DFT results

derived from Berry phases for the Born charges (r2SCAN+rVV10) run on VBi₂Te₄ (#166) finished: mean Born charge of Bi = 5.27 e